Formula	System	Theory	Remark	Number of broken back bonds in the cell
rearranged F-bearing amorphous HfO2 surface in which 5.0 O atoms per nm² have each been replaced by 2 F	in-plane supercell area: 1.20 nm2	r2SCAN+rVV10	a rebuilt layer, which a real surface needn't reach; one patch of a glass that a learned potential made	1
initially bare anatase TiO2(101), after adsorbing 0.9 HBr per nm²	1.16 nm² cell	r2SCAN+rVV10	-	0.0
Si(100) 2×1 with each dimer OH-capped on one atom and H-capped on the other, the OH-capped atoms all on the same side of the row, and 0.8 F per nm² substituted for OH	in-plane supercell area: 1.18 nm2	r2SCAN+rVV10	-	0.0